[binary-encounter-Bethe (BEB) theory on Hartree-Fock orbitals with an ωB97M-V threshold] gaseous SiH3(nBu), name: butylsilane (remark: not checked against measurements): Maxwellian-averaged ionization rate coefficient at an electron temperature of 2 eV = 2.1e-16 m³/s, Maxwellian-averaged ionization rate coefficient at an electron temperature of 3 eV = 2.2e-15 m³/s, Maxwellian-averaged ionization rate coefficient at an electron temperature of 5 eV = 1.7e-14 m³/s, Maxwellian-averaged ionization rate coefficient at an electron temperature of 10 eV = 9.8e-14 m³/s